DFT results

Formula & Symmetry & System & Theory & Remark & Result \\
\hline
amorphous Si$_{3}$N$_{4}$ with surface densities of 4.3 NH$_{2}$ and 4.3 NH per nm² & - & reaction N-H* + HfCp(NMe2)3 → N-Hf(C5H5)(NMe2)2* + HNMe2 (HfCp(NMe2)3 = (cyclopentadienyl)tris(dimethylamido)hafnium) at a full inhibitor layer of trichloro(propyl)silane (bound by Si(nPr)Cl3 + H* → SiC3H7Cl2* + HCl; 2.6 per nm²), less one molecule per cell,, 1.16 nm² cell & optB88-vdW//r2SCAN+rVV10 & not checked against measurements; its edge-sharing tetrahedra may be unusually reactive; one patch of a glass that a learned potential made; the slab has a lower form & transition-state energy (relative to the separated reactants) 0.84 eV; activation barrier (from the adsorbed state) 1.82 eV; shift of the transition-state energy by the inhibitor (inhibited less uninhibited surface, each at its best site) 1.45 eV; reaction energy (from the separated reactants to the adsorbed products) 0.85 eV; reaction energy (from the separated reactants to the separated products) 0.42 eV \\
a free-standing (110) film of 4 cation layers cut from rutile (P42/mnm) TiO2 & - & 2×1 cell, with 2 HF taken up on each face per 38 Å² cell & one-shot HSE06 on r2SCAN+rVV10 orbitals and geometries & not checked against measurements; sensitive to the arrangement of H; one-shot gaps come out too wide in this compound; the k-mesh can miss a band edge & electron affinity (from the bulk band edge, mean of both faces) 4.06 eV \\
SrNi12B6 & R-3m & r2SCAN structure & DFT-PBEsol & - & ballistic conductance per area (across the (0001) plane) 0.529 ×10¹⁵ S/m²; ballistic conductance per area (across the (10-10) plane) 0.527 ×10¹⁵ S/m²; ballistic conductance per area (across the (11-20) plane) 0.516 ×10¹⁵ S/m²; ballistic conductance per area (across the (10-11) plane) 0.522 ×10¹⁵ S/m² \\
the gas-phase dissociation RuF2(CO)2⁺ → RuF2(CO) + CO⁺ & - & - & ωB97M-V//ωB97X-D3(BJ) & not checked against measurements & dissociation energy at 0 K 6.39 eV \\